According to harmonic transition-state theory on rev-vdW-DF2, the elementary step AlFI2* → AlI2* + F* at the Al/Ni-terminated (110) surface of NiAl (remark: this method missed its lab check on barriers; a bond is so stretched that an adsorbate may be little more than its pieces) has a log₁₀ of the forward rate constant k_f (s⁻¹) at 200 °C of 4.3, a log₁₀ of the forward rate constant k_f (s⁻¹) at 300 °C of 5.9 and a log₁₀ of the forward rate constant k_f (s⁻¹) at 400 °C of 7.0.